Calculations on a vacuum-separated Hf0.5Zr0.5O2 (112) slab containing 7 cation planes and constructed from the tetragonal structure (space group P42/nmc) (clean slab, Hf and Zr on alternating planes, indexed to a 3.6 × 3.6 × 5.2 Å bulk cell) with HSE06 on r²SCAN+rVV10 geometries (remark: this method missed its lab check; it may have no barrier to the lower form; only metastable; the k-mesh can miss a band edge) yield an ionization energy from the bulk VBM at the surface with the higher vacuum level of 7.94 eV and a bulk-referenced ionization potential on the side with the lower vacuum level of 7.80 eV.